formula  system  method  remark  result
amorphous SiO2 with 4.1 OH/nm²  reaction O-H* + O-Mn(C5H5)* → (O)2Mn* + CpH (later ligand exchange; following O-H* + MnCp2 → O-Mn(C5H5)* + CpH; the grafted Mn is bonded to one O and one OH of the surface), A = 1.45 nm² per surface cell  RPBE//r2SCAN+rVV10  r2SCAN+rVV10 missed its lab check on barriers; one patch of a glass that a learned potential made  activation barrier 0.67 eV; reverse barrier (from the adsorbed products) 0.61 eV; overall barrier (largest rise from any state to a later one, desorption included) 0.67 eV
Ge(001)-(2×1):Cl  reaction GeH4(g) + Cl* → GeH3* + HCl(g) (exchange with a surface group; the two bonds swap partners) at a surface Ge atom, A = 2.56 nm² per surface cell  ωB97M-V//r2SCAN+rVV10  not checked against measurements  activation barrier (from the adsorbed state) 1.52 eV; transition-state energy (relative to the separated reactants) 1.36 eV; reverse barrier (from the adsorbed products) 1.57 eV; overall barrier (largest rise from any state to a later one, desorption included) 1.52 eV
(100) surface of Si0.5Ge0.5 in the 2×1 reconstruction with one Cl at each end of every dimer  etch step (*Si)2SiCl2 + HCl(g) → (*Si)SiCl3 + *SiH (HCl breaking the Si-Si back bond; once the site has reacted with 1 Cl2), Si site with initial bond lengths Si–Cl 2.04 and 2.06 Å, Si–Si 2.33 and 2.33 Å, cleavage of the 2.33 Å bond, 1.22 nm² surface cell  RPBE//r2SCAN+rVV10  r2SCAN+rVV10 missed its lab check on barriers; includes the strain of a crowded layer; one random arrangement of the alloy  activation barrier (from the adsorbed state) 2.35 eV; transition-state energy (relative to the separated reactants) 2.43 eV; reverse barrier 2.21 eV; overall barrier (largest rise from any state to a later one) 2.43 eV
(2×1) dimer reconstruction of silicon (100) bearing one chemisorbed hydrogen atom on each dimer atom  reaction Si-H* + TaF5 → Si-TaF4* + HF (ligand exchange on a hydrogen-ended surface), in-plane supercell area of 1.18 nm²  r2SCAN+rVV10  not checked against measurements  activation barrier (from the adsorbed state) 1.68 eV; transition-state energy (relative to the separated reactants) 1.07 eV; reverse barrier (from the adsorbed products) 0.26 eV; overall barrier (largest rise from any state to a later one, desorption included) 1.78 eV